Simulation summary

WRhPt intermetallic [I4mm] | PBEsol | cell volume per atom 14.7 A^3/atom
ordered Y<sub>3</sub>GaSe<sub>4.5</sub>S<sub>1.5</sub> [P1] | MACE-MPA-0 (machine-learned potential) | bulk modulus B<sub>0</sub> 51 GPa
Mg<sub>2</sub>La<sub>3</sub>In intermetallic [C2/m], Sn<sub>In</sub>, 1 in 4 | HSE06 | ΔE<sub>sub</sub> -0.60 eV
zirconium titanium vanadium telluride (Zr<sub>2</sub>TiVTe<sub>8</sub>) [C2/m] | PBEsol+DMFT | maximum long-time d-shell magnetic moment in the paramagnetic phase 1.852 μ_B | maximum short-time (τ = 0) d-shell moment 2.446 μ_B | quasi-particle mass in units of the bare band mass 2.612
CaC2-type CeC<sub>2</sub>, (110) surface, 10.5 Å film | PBEsol | surface formation energy 0.83 J/m2
SrZnGa intermetallic [P6<sub>3</sub>/mmc], (11-20) surface, 6.8 Å film | HISS+SOC (remark: doubtful) | DOS near E<sub>F</sub> (about ±0.2 eV) 0.628 states/eV per atom
Mg<sub>2</sub>Ga intermetallic [P-62m], (10-10) surface, 18.7 Å film | PBEsol | DOS near E<sub>F</sub> (about ±0.2 eV) 0.401 states/eV per atom
magnesium gallium arsenide (MgGaAs) [C2] | HSE06 (remark: doubtful: it includes the strain energy of another functional's geometry) | formation enthalpy -0.41 eV atom⁻¹
Ni<sub>4</sub>Au<sub>3</sub> intermetallic [I4/mmm] | BEEF-vdW | magnetic moment per atom 0.28 Bohr magnetons per atom
europium copper silicide (EuCu<sub>2</sub>Si<sub>2</sub>) [I4/mmm], (100) surface, 4.0 Å film | PBEsol | WF 3.82 eV
Au5Ag4Zn4 [I4/m] | HSE06 | DOS near E<sub>F</sub> (about ±0.4 eV) 0.248 states/eV per atom
BaIr<sub>2</sub>Ga<sub>3</sub> intermetallic [Cmcm], In<sub>Ga</sub> (6-fold site), 1 in 12 | WC (remark: doubtful: it includes the strain energy of another functional's geometry) | ΔE<sub>sub</sub> 0.68 eV